First-principles data

When Si on C's site near the interface of nitrided SiO2 on the polar faces of 4H-SiC (0.4 Å into the 4H-SiC from interface 2, the C face, (000-1), of 4H-SiC against nitrided SiO2, at a site bonded to 1 O + 3 Si) is calculated with TASK (remark: one site in one model; one charge is only metastable; a charge may be bound only by the small cell; the same calculation in HSE06 missed its lab check), the transition level above valence band of 4H-SiC (0/-1) is 3.53 eV and the transition level above valence band of 4H-SiC (-1/-2) is 3.73 eV.